DFT results

LDA gives the (010) MnBSi surface (space group P21/m) (film thickness 7.1 Å) a work function of 4.83 eV. PBEsol gives the (100) surface of terbium nickel germanide TbNi2Ge2 (space group I4/mmm) (film thickness 8.0 Å) a work function of 4.16 eV. PBEsol predicts that the (010) surface of VCr intermetallic (space group Cmmm) (film thickness 8.3 Å) has a work function of 4.94 eV. WC gives the (001) surface of scandium platinum germanide ScPtGe (space group Pnma) (film thickness 11.1 Å) a work function of 3.12 eV. HSE06 predicts that the (010) surface of SrCuMnSe3 (space group P21/m) (5.9 Å film) has a work function of 4.29 eV. PBEsol predicts that the (100) Ag2Te2Se surface (space group C2/m) (film thickness 13.8 Å) has a work function of 5.02 eV. HSE06 gives the (100) CSi7 surface (space group C2/m) (film thickness 7.5 Å) a work function of 4.98 eV. r²SCAN gives the (110) surface of Hf3Zn2 intermetallic (space group P4/mmm) (film thickness 6.8 Å) a work function of 4.22 eV. TASK gives an isolated sheet of titanium molybdenum rhenium sulfide TiMoReS6 a work function of 5.48 eV. LDA predicts that the (110) surface of germanium telluride (GeTe) (space group P4/m) (film thickness 13.8 Å) has a work function of 4.66 eV. Experimentally, GeTe (R3m) has a work function of 4.8 eV (2e+20 carriers per cm³, p-type, from Al-Al2O3-GeTe junction, tunnelling). vdW-DF2 predicts that the (11-20) surface of manganese palladium sulfide MnPdS2 (space group R-3m) (film thickness 9.3 Å) has a work function of 5.01 eV. LDA predicts that the (10-10) surface of AgAl5 intermetallic (space group P-3m1) (film thickness 7.4 Å) has a work function of 4.37 eV. MS-B86bl predicts that the (11-20) surface of strontium gold arsenide SrAuAs (space group P-6m2) (film thickness 6.6 Å) has a work function of 3.40 eV. vdW-DF-C09 predicts that the (010) surface of NiAuZn3 intermetallic (space group P21/m) (film thickness 7.3 Å) has a work function of 3.88 eV. r²SCAN+D3(BJ) gives Al(Sn) in a sheet of niobium tin sulfide NbSn2S6 (1 out of 8) a work function of 6.12 eV. PBEsol gives the (010) Sc6GeTe5 surface (space group C2/m) (film thickness 6.1 Å) a work function of 3.40 eV.